Simulation summary

formula, space group, case, functional, remark, specific surface energy [J m-2]
Ga3Al2As2Sb3, I-4m2, "(100) surface, 8.4 Å film", GGA-PBEsol, "doubtful: the cells may differ in a second way, such as a distortion that only some of them made, so their differences needn't come from the stated change", 0.6